ωB97M-V//ωB97X-D3(BJ) run on gas-phase dissociative ionization e⁻ + Mo(NCMe)2 → Mo(NCMe)⁺ (rearranged) + MeCN + 2 e⁻, NCMe: acetonitrile (remark: not checked against measurements) finished: thermochemical threshold energy at 0 K = 5.87 eV
rev-vdW-DF2 run on SiH2Cl(a) → SiH2(a) + Cl(a) on the Cu(111) facet (remark: this method missed its lab check) finished: activation barrier from the adsorbed reactant = 0.30 eV